Calculated properties

crystal & symmetry & functional & crystal density [g/cm^3] & avg. NN distance r$_{NN}$ [Å] & lattice parameter along the a axis [Å] & c lattice constant [Å] & average distance from the N site to its 4 nearest neighbors [Å] \\
\hline
In3As2N & I-4m2 & PBEsol & 6.045 & 2.430 & 4.061 & 16.93 & 2.274 \\